[HSE] β-gallium oxide (C2/m), Li_Ga–Al_Ga pair, charge -1, spin 1/2, on the Ga site with 4 O at a mean 1.84 Å and the Ga site with 6 O at a mean 2.00 Å, about C1 symmetry, nucleus: Li with 4 O at 1.83 to 2.05 Å, part of the defect, 2.05 Å from the atom with the most spin: ⁷Li principal hyperfine coupling constant of smallest magnitude = 3.23 MHz, intermediate-magnitude principal value of the ⁷Li hyperfine tensor = -5.32 MHz, ⁷Li A-tensor eigenvalue with the largest absolute value = -5.52 MHz
[HSE] magnesium oxide (MgO), H_i–Li_Mg pair, charge -1, spin 1/2, about C3v symmetry, nucleus: Li with 1 H at 1.69 Å and 3 O at 2.00 Å, part of the defect, 1.69 Å from the atom with the most spin (remark: this charge is never the stable one): ⁷Li principal hyperfine coupling constant of smallest magnitude = 15.5 MHz, intermediate-magnitude principal value of the ⁷Li hyperfine tensor = 15.5 MHz, ⁷Li A-tensor eigenvalue with the largest absolute value = 27.9 MHz